Simulation summary

compound, symmetry, system, theory, remark, result
zinc-blende SiGe, -, "Sb–F complex (Sb_Si–F_i), an ordered alloy", r2SCAN, F_i can rearrange into a lower defect, E_b for Sb_Si^+1 + F_i^-1 -> (Sb_Si-F_i)^0 (energy cost of separating the pair) 0.40 eV
alpha-CaSiN2, -, "Li on the Ca site (Li_Ca), site 8c at 0.24 0.51 0.57", r2SCAN with HSE06 band edges, further charges may be stable, unpaired electron count at charge 0 1; unpaired electron count at charge -1 0.00
BS2, P2_1/c, "P on the S site (P_S), site 4e at 0.39 0.74 0.78, in the growth that favours it most", r2SCAN+rVV10 with HSE06 band edges, -, formation energy with the Fermi level at midgap 1.32 eV
RhSnS4, C2/m, -, r2SCAN+rVV10, -, energy cost of exfoliation per unit area (ΔE_exf) 26.6 meV/Å^2; energy per atom required to isolate a layer from the bulk 99 meV atom⁻¹; exfoliation energy relative to a lower-energy bulk stacking 33.1 meV/Å^2; single-layer electronic density of states at the Fermi energy 0.58 per eV per atom; work function of the layer 6.67 eV